compound	symmetry	system	functional	remark	formation energy [eV]
BaScB₂O₆	R-3	neutral Ba vacancy, 40-atom host supercell, chemical potentials taken from the elemental phases	r2SCAN+D3(BJ)+SOC	-	11.66
AsSe₂	-	neutral As vacancy in a sheet, 30-atom cell, Se-rich growth conditions	MACE-MPA-0 (machine-learned potential)	-	0.52
Nb₅Si₄	P6₃/mcm	neutral B at an interstitial site, 36-atom cell, Nb-rich growth conditions	r2SCAN	-	2.06
Ti2SnN	P63/mmc	neutral N vacancy, 32-atom cell, from the pure elements	PBEsol	-	4.28
Ca3La2	R-3m	neutral Ca vacancy (next to 9 Ca and 3 La), 35-atom cell, Ca-rich	HSE06	doubtful: it includes the strain energy of another functional's geometry	1.23
Zr₃Co₂Ga₄	P-6	neutral Co-on-Ga antisite (9-fold site), 27-atom host supercell, chemical potentials taken from the elemental phases	r2SCAN	doubtful: a missing or small moment may come from starting with too little spin, or none	1.25
PtAu₈Ag₆	R-3	neutral Ag-on-Au antisite (next to 6 Ag and 7 Au), 30-atom host supercell, chemical potentials taken from the elemental phases	vdW-DF2	doubtful: it includes the strain energy of another functional's geometry	-0.07
Ga₆AlP₅As₂	Cm	neutral As vacancy (site 1 of 2), 42-atom host supercell, chemical potentials taken from the elemental phases	r2SCAN	-	3.77
Rb2Ag2ZrSe2Te2	C2	neutral Se vacancy, 36-atom cell, from the pure elements	LDA	doubtful: it includes the strain energy of another functional's geometry	3.43
BeCdSe₂	P-4m2	neutral F at an interstitial site, 32-atom host supercell, chemical potentials taken from the elemental phases	LDA	doubtful: it includes the strain energy of another functional's geometry	-2.52
Ti3TaGe2Si6	C222	neutral Si-on-Ge antisite, 24-atom cell, from the pure elements	r2SCAN	-	-0.29
ordered Mg₀.₂₅Cd₀.₇₅Te	I-42m	neutral O at an interstitial site, 40-atom host supercell, chemical potentials taken from the elemental phases	PBEsol	-	-0.86